{"compound": "Ca1 Cl2", "space_group": "P4_2/mnm, tetragonal", "method": "HSE06+BSE", "ground-state direct-exciton binding energy [eV]": 1.227, "refractive index at λ = 589 nm from the Bethe–Salpeter equation": 1.846, "measured": "Ca1 Cl2 (hydrophilite, Pnnm): refractive index = 1.605 (at 589 nm)"}
{"compound": "Ba1 F6 Ti1", "space_group": "R-3m, rhombohedral", "system": "+2.4% uniaxial strain along [11-20]", "method": "GW (G0W0 from r2SCAN)", "calculated E_g^dir [eV]": 8.684}